Simulation summary

compound, case, theory, remark, principal ²⁹Si hyperfine value (smallest in size) [MHz], principal ²⁹Si hyperfine value (middle in size) [MHz], principal ²⁹Si hyperfine value (largest in size) [MHz]
diamond cubic silicon, "Bi–vacancy pair (E center), charge -1, spin 1, about C3v symmetry, nucleus: Si with 3 Si at 2.34 Å and 1 Bi at 2.71 Å, 4.51 Å from the atom with the most spin, mean of 3 alike", HSE06, the isotropic part lacks core polarization, -11.0, -11.0, -21.2